rev-vdW-DF2 run on Cl [Cmce] finished: orientationally averaged effective hole mass (harmonic average) = 3.667 m₀
HSE06+D3 run on TeAsI [C2] finished: theoretical band gap = 1.01 eV
r²SCAN+rVV10 run on CaIrNi [Imma] finished: volume = 16.2 A^3/atom
DFT (r2SCAN) run on Pt7Pd [Fm-3m], at 6 gigapascals finished: N(E) within ~0.2 eV of EF = 1.764 states/eV per atom